Simulation summary

formula; symmetry; theory; remark; ΔE_f [eV atom⁻¹]
Y₄Te₃; R-3m, #166; LDA; -; -1.17
CuPtHfSi₂; I-4m2, #119; TM; -; -0.72
RhLaSi; P4/nmm, #129; HSE; doubtful: it relaxed to a cell whose proportions differ from the given one's by over 8%; -1.15
ordered Sc₃Hf₀.₅Zr₀.₅Cu₂; I4/mmm, #139; GGA-PBEsol; -; -0.17
Mn5Ge; P-3m1; r²SCAN; -; 0.07
ordered Mg₂PdSn₀.₅Ge₀.₅; P-6m2, #187; GGA-PBEsol; -; -0.45
PbSc₃; P6₃/mmc, #194; LDA; doubtful: it includes the strain energy of another functional's geometry; -0.34
Zn4SnTe5; R-3m; PET-MAD-S 1.6 (machine-learned potential); -; -0.26
PdNi₃Si₈; Pm-3m, #221; OFR2; -; -0.30
VFe2Ga; Fm-3m; MS2; -; -0.42
La2ZnGa3Al4; P-4m2; GGA-PBEsol; -; -0.47
NbV; P4/nmm, #129; MACE-MPA-0 (machine-learned potential); -; 0.04
TiNiZnIn; F-43m; r²SCAN; -; -0.23
LaCd₂Ca; Fm-3m, #225; vdW-DF-cx; doubtful: it includes the strain energy of another functional's geometry; -0.36
BiCsS₂; R-3m, #166; r²SCAN; -; -0.90
Ag₃SbSe₃; R3c, #161; r²SCAN; -; -0.18
YScO₃ (yttrium scandate); P6₃/mmc, #194; BLYP; -; -3.82
Ca₄Sr₂TeS₅; C2, #5; GGA-PBEsol; -; -2.08
MgYAg2Si2; P-3m1; LDA; -; -0.42
Ag₃Ni; Pmmm, #47; BLYP; doubtful: it includes the strain energy of another functional's geometry; 0.21
Sc₃LaN₄; P4/mmm, #123; HSE; doubtful: it includes the strain energy of another functional's geometry; -1.71
AgCuScNaCl₆; R3, #146; r2SCAN+rVV10; -; -1.67
PdMg₂H₄; I4/mmm, #139; PET-MAD-S 1.6 (machine-learned potential); -; -0.20
InYSiGeO₇; P1, #1; HSE; -; -2.53